DFT results

When rhombohedral potassium indium bismuth iodide K2InBiI6 (space group R3) is calculated with DD-r²SCANH, the calculated VBM–CBM gap is 2.41 eV. When orthorhombic chromium tetraboride (space group Immm) (-1.6% biaxial strain in the (001) plane) is calculated with DFT-HSE06, the calculated VBM–CBM gap is 0.00 eV. We ran HSEsol on orthorhombic Sr-Cu-Zn-In compound SrCuZn2In (space group Imm2) and found that its atomic volume is 20.9 Å³ per atom. We ran DFT-PBEsol on tetragonal W-Co-Al compound WCo4Al3 (space group I4/mmm) (on the lattice of WRu4Al3) (remark: without LO-TO splitting) and found that its highest optical phonon frequency at Γ is 307 cm^-1. When tetragonal Hf-Mn-Rh compound Hf2MnRh (space group P4/mmm) is calculated with DFT-PBEsol, the ΘD (elastic) is 323.2 K. We ran DFT-PBEsol on tetragonal K2BeGeTe4 (space group I-4) (+3% biaxial strain in the (001) plane) (remark: without LO-TO splitting) and found that its highest optical phonon frequency at Γ is 438 cm^-1. We ran CHGNet 0.3.0 (machine-learned potential) on cubic tetranickel nitride (space group Pm-3m) (+1.2% biaxial strain in the (001) plane) (remark: without LO-TO splitting) and found that its highest optical phonon frequency at Γ is 461 cm^-1. When trigonal scandium indium nitride Sc5InN6 (space group P-3m1) is calculated with LAK (remark: doubtful: it includes the strain energy of another functional's geometry), the formation energy is -1.73 eV/atom.